We ran r2SCAN + T-matrix and Boltzmann transport on silicon-site tin in 4H-SiC (4H polytype, hexagonal (h) Si site, neutral, 1e20 defects/cm³) (remark: this method missed its lab check) and found that its average inverse relaxation time for phonon-defect scattering at 2 THz (force-constant change ΔK only) is 0.016 ns⁻¹, its average inverse relaxation time for phonon-defect scattering at 3 THz (force-constant change ΔK only) is 0.10 ns⁻¹, its average inverse relaxation time for phonon-defect scattering at 4 THz (force-constant change ΔK only) is 0.43 ns⁻¹, its average inverse relaxation time for phonon-defect scattering at 6 THz (force-constant change ΔK only) is 5.0 ns⁻¹, its average inverse relaxation time for phonon-defect scattering at 8 THz (force-constant change ΔK only) is 47 ns⁻¹ and its average inverse relaxation time for phonon-defect scattering at 12 THz (force-constant change ΔK only) is 23 ns⁻¹.

We ran transition-state theory on optB88-vdW//r2SCAN+rVV10 on the reaction SiH4 → SiH3* + H* on dehydrated surface of amorphous SiO₂ bearing strained, exposed Si centers and 1.4 free OH groups per square nanometer (1.45 nm² cell, gas at 10 Pa) (remark: r2SCAN+rVV10 missed its lab check on sticking probabilities; one patch of a glass that a learned potential made; the product can fall back, so it assumes a further step that takes 1 s; the slab has a lower form; with estimated vibrations) and found that its log₁₀ of the net reaction rate per surface site (s⁻¹) at 150 °C, side reactions ignored is 0.0, its log₁₀ of the net reaction rate per surface site (s⁻¹) at 250 °C, side reactions ignored is 0.2, its log₁₀ of the net reaction rate per surface site (s⁻¹) at 350 °C, side reactions ignored is -0.5 and its log₁₀ of the net reaction rate per surface site (s⁻¹) at 450 °C, side reactions ignored is -1.9.

When thermally activated (plasma-free) ALD of NiAl on NiAl(110) exposing both Al and Ni, half-cycles in the order NiCl₂, AlH(CH₃)₂ (doses: 10 Pa for 2 s then 100 Pa for 10 s, with 5 s purges) is calculated with a mean-field microkinetic model on optB88-vdW//rev-vdW-DF2 (worse than guessing on published processes) (remark: this model missed its lab check; growth from the precursor alone may be false; saturation is unsure, as dense layers rebuild the surface; growth, off the film's composition, with solid C favoured; the amount may depend on the film's assumed reach; the co-reactant alone keeps depositing its own metal), the net Al deposition per ALD cycle at 300 °C is 18 atoms/nm² and the net Ni deposition per ALD cycle at 300 °C is 12 atoms/nm².

When an O atom (bonded to 3 In; 2.78 Å from the defect) at interstitial H (charge -1; as a hydroxyl; nearest metals Zn at 2.4 Å, Ga at 2.5 Å, Ga at 2.6 Å, In at 2.8 Å and Ga at 2.8 Å) in amorphous In-Ga-Zn-O (In:Ga:Zn = 2:1:2) is calculated with DFT-r2SCAN (remark: such values missed their lab check; a learned potential made the glass; the structure isn't a minimum in HSE06; it may ionize in a larger cell; metals trap two of the electrons, and in HSE06 such forms are almost never as stable as charge +1; includes a lasting rearrangement of the glass), the ¹⁷O NMR quadrupolar coupling parameter C_Q is 5.29 MHz and the quadrupolar asymmetry parameter ηQ is 0.18.

We ran HSE06//r2SCAN+rVV10 on the removal of one surface atom as SiH2(g) on Si(111), with one H on each top Si atom, after adsorbing 5.2 H per nm² (1.15 nm² cell) (remark: not checked against measurements; a rebuilt layer, which a real surface needn't reach; an upper bound) and found that its E_removal (easiest site found, any ligands from the surface) is 2.74 eV.

We ran DFT-r2SCAN on a-Ga-Zn-O (Ga:Zn = 1:5) containing an O_i defect (at a site where it rests at charge 0 as a peroxide ion, with O bonded to Zn at 2.03 Å, Zn at 2.04 Å, and O bonded to Zn at 1.90 Å, Zn at 2.16 Å) (remark: a learned potential made the glass; not checked against measurements, and a related check on crystals missed; a single hole may be bound too weakly; one site in one model) and found that its (0/-) thermodynamic transition level below the conduction band edge is 1.24 eV, its (-/2-) thermodynamic transition level below the conduction band edge is 1.06 eV, its (0/-) thermodynamic transition level above the valence band edge is 0.08 eV and its (-/2-) thermodynamic transition level above the valence band edge is 0.27 eV.

When a Ga atom (bonded to 1 O at 1.90 Å and 3 N at 1.94 to 1.95 Å; 0.9 Å into the GaN from the interface at the Ga face (0001) of GaN) in a stack of Al₂O₃ on (0001) GaN is calculated with HSE06 ΔSCF (remark: atoms' shifts narrowly missed their lab check; one small model of the interface; the glass has partly ordered), the gallium 2p binding energy minus its average over the interior of the GaN is 0.21 eV.

When the reaction O-[C6H15Si]* + MoCl5 → O-MoCl4* + [C6H15Si]Cl at a full inhibitor layer of butyl(dimethylamino)dimethylsilane (bound by SiMe2(nBu)(NMe2) + H* → SiC6H15* + C2H7N; 2.7 per nm²), less one molecule per cell, on amorphous Al2O3 with 7.2 OH per nm² (1.11 nm² cell) is calculated with optB88-vdW//r2SCAN+rVV10 (remark: not checked against measurements; one patch of a glass that a learned potential made; the reference layer relaxed to a lower form; the slab has a lower form), the energy change of reaction from isolated reactants to adsorbed products is -1.41 eV and the overall reaction energy, separated reactants to separated products is -1.02 eV.

We ran DFT-HSE06 on Ni on Hf's site in monoclinic HfO2 in P21/c (charge +1, spin 1/2, about C1 symmetry, nucleus: Hf with 7 O at 2.03 to 2.40 Å, 2.4 Å from the atom with the most spin) (remark: hardly checked against measurements for such a metal; a lower, rearranged state exists; the ground state is unsure; the isotropic part lacks core polarization) and found that its isotropic hyperfine coupling constant of ¹⁷⁷Hf is -11.4 MHz and its ¹⁷⁷Hf anisotropic hyperfine parameter b (A∥ = a + 2b) is -0.56 MHz.

When decomposition of adsorbed CH₃N(CH)CH to adsorbed CH₃NCH and adsorbed CH on Al/Ir-terminated IrAl(110) is calculated with rev-vdW-DF2 (remark: not checked against measurements), the energy of reaction with all species adsorbed separately is 0.40 eV.

When Mn-doped polar orthorhombic ZrO₂ (Pca2₁) with Mn on 3.12% of cation sites and charge-compensating vacancies on 1.56% of O sites (stress-free, one quasi-random Zr31MnO63 cell, uniform polarization reversal through the tetragonal structure) is calculated with DFT-PBEsol (remark: the same calculation in r2SCAN+rVV10 missed its lab check; real films switch at far lower fields), the intrinsic coercive field from max. dE/dP along the path, forward switching is 8.8 MV/cm and the intrinsic Ec from the steepest slope of the path (backward) is 7.1 MV/cm.

We ran DFT-PBEsol on wurtzite Al₀.₈₃Sc₀.₁₇N alloyed with Y at 4.17% of the cation sites (stress-free, one quasi-random Al38Sc8Y2N48 cell, single domain) (remark: not checked against measurements) and found that its elastic stiffness coefficient c11 (Voigt notation) is 311 GPa, its elastic stiffness coefficient c12 (Voigt notation) is 141 GPa, its elastic stiffness coefficient c13 (Voigt notation) is 124 GPa, its elastic stiffness coefficient c33 (Voigt notation) is 249 GPa and its elastic stiffness coefficient c44 (Voigt notation) is 94 GPa.